DFT results

formula & case & method & remark & result \\
\hline
GaAlAs2 (P-4m2) with Si on 3.12% of the As sites (6.8×10²⁰ cm⁻³) & ordered alloy, periodic array of neutral dopants, at the undoped r2SCAN lattice, no spin-orbit coupling & r2SCAN & the same calculation in HSE06 missed its lab check & increase in the optical gap ΔE$_{g}$,opt 0.210 eV; free-hole optical mass m$_{opt}$ 0.505 m₀; unscreened free-carrier plasma energy 1.37 eV \\
GaAlAs$_{2}$:S (P-4m2, [S] = 6.8×10²⁰ cm⁻³, 3.12% of As sites) & ordered alloy, periodic array of neutral dopants, at the undoped r2SCAN lattice, no spin-orbit coupling & LAK on r2SCAN geometries & the same calculation in HSE06 missed its lab check & rigid-band blue shift of the absorption edge of the undoped host at the same electron density 0.254 eV; optical effective mass for the same electron doping modeled by a rigid Fermi-level shift in the undoped host 0.354 m₀; unscreened ħω_p (undoped host, rigid bands, same electron concentration) 1.63 eV \\
cubic In$_{2}$O$_{3}$ (space group Ia-3) in which H replaces 1.04% of the O atoms (4.8×10²⁰ cm⁻³) & periodic array of neutral dopants, at the undoped r2SCAN lattice, no spin-orbit coupling & LAK on r2SCAN geometries & the same calculation in HSE06 missed its lab check & rigid-band blue shift of the absorption edge of the undoped host at the same electron density 0.821 eV; optical effective mass for the same electron doping modeled by a rigid Fermi-level shift in the undoped host 0.335 m₀; unscreened ħω_p (undoped host, rigid bands, same electron concentration) 1.40 eV \\
InAs (F-43m) with Ca on 6.25% of the In sites (1.1×10²¹ cm⁻³) & periodic array of neutral dopants, at the undoped r2SCAN+rVV10 lattice, no spin-orbit coupling & TASK on r2SCAN geometries & the same calculation in HSE06 missed its lab check & rigid-band blue shift of the absorption edge of the undoped host at the same hole density 0.574 eV; optical effective mass of the undoped host at the same hole concentration in the rigid-band approximation 0.484 m₀; unscreened plasma energy of the undoped host in the rigid-band approximation at the same hole concentration 1.78 eV \\
As-doped γ-InSe (space group R3m), 3.12% As on the Se sublattice, 5.3×10²⁰ cm⁻³ & bulk layered crystal, periodic array of neutral dopants, site beside 3 In (in its layer's lower half, along z), at the undoped r2SCAN+rVV10 lattice, site symmetry 3m, no spin-orbit coupling & HSE06 on r2SCAN+rVV10 geometries & this method missed its lab check; another form is close in energy, and other methods may prefer it & rigid-band blue shift of the absorption edge of the undoped host at the same hole density 0.624 eV; optical effective mass of the undoped host at the same hole concentration in the rigid-band approximation 0.529 m₀; unscreened plasma energy of the undoped host in the rigid-band approximation at the same hole concentration 1.18 eV \\
F-43m phase of ZnTe with P-for-Te substitution at 6.25% of the Te positions (doping level 1.1×10²¹ cm⁻³) & periodic array of neutral dopants, at the undoped r2SCAN+rVV10 lattice, no spin-orbit coupling & LAK on r2SCAN geometries & the same calculation in HSE06 missed its lab check & increase in the optical gap ΔE$_{g}$,opt 0.385 eV; free-hole optical mass m$_{opt}$ 0.564 m₀; unscreened free-carrier plasma energy 1.65 eV \\
InAs (F-43m) with Hf on 3.12% of the In sites (5.6×10²⁰ cm⁻³) & periodic array of neutral dopants, at the undoped r2SCAN+rVV10 lattice, no spin-orbit coupling & r2SCAN & the same calculation in HSE06 missed its lab check; dopant states pin the Fermi level, so the carrier count is an estimate & rigid-band blue shift of the absorption edge of the undoped host at the same electron density 1.320 eV; optical effective mass for the same electron doping modeled by a rigid Fermi-level shift in the undoped host 0.232 m₀; unscreened ħω_p (undoped host, rigid bands, same electron concentration) 1.42 eV \\
Cd-doped γ-InSe (space group R3m), 2% Cd on the In sublattice, 3.4×10²⁰ cm⁻³ & bulk layered crystal, periodic array of neutral dopants, site beside 3 Se and 1 In (in its layer's upper half, along z), at the undoped r2SCAN+rVV10 lattice, site symmetry 3m, no spin-orbit coupling & r2SCAN on r2SCAN+rVV10 geometries & the same calculation in HSE06 missed its lab check; another form is close in energy, and other methods may prefer it & rigid-band blue shift of the absorption edge of the undoped host at the same hole density 0.469 eV; optical effective mass of the undoped host at the same hole concentration in the rigid-band approximation 0.488 m₀; unscreened plasma energy of the undoped host in the rigid-band approximation at the same hole concentration 0.980 eV \\
cubic ZnS (F-43m) with I on 6.25% of the S sites (1.6×10²¹ cm⁻³) & periodic array of neutral dopants, at the undoped r2SCAN lattice, no spin-orbit coupling & TASK on r2SCAN geometries & the same calculation in HSE06 missed its lab check & rigid-band blue shift of the absorption edge of the undoped host at the same electron density 1.102 eV; optical effective mass for the same electron doping modeled by a rigid Fermi-level shift in the undoped host 0.498 m₀; unscreened ħω_p (undoped host, rigid bands, same electron concentration) 2.10 eV \\
bulk ZnTe (F-43m) in which 3.12% of the tellurium sites are occupied by iodine (impurity density 5.6×10²⁰ cm⁻³) & periodic array of neutral dopants, at the undoped r2SCAN+rVV10 lattice, no spin-orbit coupling & LAK on r2SCAN geometries & the same calculation in HSE06 missed its lab check; the sampled k-points may miss some valleys & increase in the optical gap ΔE$_{g}$,opt (undoped host, equal electron density in jellium) 0.523 eV; optical mass of the pristine host at the same free-electron density with compensating jellium 0.254 m₀; unscreened free-carrier plasma energy of the undoped crystal with as many electrons and a uniform neutralising background 1.74 eV \\